Relaxed structures from a DFT study of a free-standing 1.16 nm thick (111) film of TiAl (P4/mmm); indices of the four-atom cell, 5 atomic layers

They can include metastable forms, forms that only their symmetry keeps from distorting, and reference structures, such as a clean host or a free molecule. Many lattices were held, and may come from another functional.

A film (5 Al and 5 Ti atoms), relaxed in PBEsol:
10
Lattice="2.8119 0 0 0 4.9412 0 0 0 24.2" pbc="T T F"
Al 0 0.229 7.457
Ti 1.406 2.683 7.603
Al 0 1.771 9.804
Ti 1.406 4.251 9.812
Ti 1.406 0.87 12.1
Al 0 3.341 12.1
Ti 1.406 2.431 14.388
Al 0 4.911 14.396
Ti 1.406 3.999 16.597
Al 0 1.512 16.743

A film (5 Al and 5 Ti atoms), relaxed in r2SCAN:
10
Lattice="2.8119 0 0 0 4.9412 0 0 0 24.2" pbc="T T F"
Al 0 0.223 7.432
Ti 1.406 2.676 7.55
Al 0 1.769 9.783
Ti 1.406 4.249 9.798
Ti 1.406 0.87 12.1
Al 0 3.341 12.1
Ti 1.406 2.433 14.402
Al 0 4.913 14.417
Ti 1.406 4.006 16.65
Al 0 1.518 16.768

A film (5 Al and 5 Ti atoms, net moment 2.8 μB), relaxed in r2SCAN:
10
Lattice="2.8119 0 0 0 4.9412 0 0 0 24.2" pbc="T T F"
Al 0 0.292 7.403
Ti 1.406 2.744 7.559
Al 0 1.772 9.776
Ti 1.406 4.236 9.796
Ti 1.406 0.87 12.1
Al 0 3.341 12.1
Ti 1.406 2.446 14.404
Al 0 4.91 14.424
Ti 1.406 3.938 16.641
Al 0 1.449 16.797
